Q: What does r2SCAN+rVV10 give for a free-standing (-101) slab of monoclinic (P21/c) HfO2 with 4 cation layers (without adsorbed species) (remark: not checked against measurements; the film left that phase as it relaxed, and what it became depends on the search)?
A: The interlayer spacing between cation layers 1 and 2 (numbered from the surface, averaged over both faces) is 1.777 angstrom and the interlayer spacing between cation layers 2 and 3 (numbered from the surface, averaged over both faces) is 1.647 angstrom.

Q: What does r2SCAN+rVV10 give for a free-standing (010) film of 6 cation layers cut from monoclinic (P21/c) Hf0.5Zr0.5O2 (Hf and Zr in alternate planes, with 1 NH3 taken up on each face per 27 Å² cell) (remark: not checked against measurements; sensitive to the arrangement of H)?
A: The out-of-plane distance between metal-ion layers 1 and 2, numbered from the termination with the higher vacuum level is 2.599 angstrom, the out-of-plane distance between metal-ion layers 2 and 3, numbered from the termination with the higher vacuum level is 2.611 angstrom, the out-of-plane distance between metal-ion layers 3 and 4, numbered from the termination with the higher vacuum level is 2.599 angstrom, the out-of-plane distance between metal-ion layers 4 and 5, numbered from the termination with the higher vacuum level is 2.610 angstrom and the out-of-plane distance between metal-ion layers 5 and 6, numbered from the termination with the higher vacuum level is 2.602 angstrom.